* BaGa in R-3m, neutral Ga interstitial, 28-atom cell, Ba-rich: MS0 (remark: doubtful: it includes the strain energy of another functional's geometry) formation energy 1.23 eV
* K3Na3Cd3Sn2PbS12 in C2: r2SCAN formation energy -0.95 eV/atom
* (110) monoclinic PdAg4Sn surface in C2/m, film thickness 7.6 Å: HSE06 work function 4.31 eV
* (110) orthorhombic Sc2Cu2Sn surface in Cmmm, film thickness 7.9 Å: r2SCAN calculated band gap 0.00 eV
* (110) cubic TiPtCuAl surface in F-43m, film thickness 8.6 Å: r2SCAN work function 4.41 eV
* (010) monoclinic MgHgS2 surface in Cm, film thickness 7.6 Å: HSE06 ionization energy 6.53 eV
* HfTi2C in Cmmm: HSE06 density of states within about 0.4 eV of the Fermi level 0.544 states/eV per atom
* rhombohedral InAl4N2P3 in R3m: r2SCAN (remark: doubtful: the gap is so narrow that the bands may be inverted) hole mass (harmonic mean over directions) 0.312 m_e
* monoclinic Cs2Li3I5 in C2/m, Te at the I position (Te_I) (3-fold site), 6.67% Te doping: HSE12 calculated widest gap near the Fermi level 2.681 eV, calculated gap between filled and empty levels 1.968 eV, net spin moment of the cell 1 μB, largest spin moment on one atom 0.577 μB
* trigonal CaMn2Bi2 in P-3m1, neutral Mn vacancy (V_Mn), 30-site supercell: rMS-RPBEl (remark: doubtful: the moment doesn't fit the electron count, so bands are partly filled on this k-mesh) net spin moment of the cell 4.871 μB, largest spin moment on one atom 4.241 μB
* MnP-type ZrTe in Pnma, (110) surface, 6.7 Å film: v2-sregTM (remark: doubtful: the cells may differ in a second way, such as a distortion that only some of them made, so their differences needn't come from the stated change) density of states within about 0.2 eV of the Fermi level 0.680 states/eV per atom
* trigonal BiGaTeO6 in P312: PBEsol elastic Debye temperature 424.8 K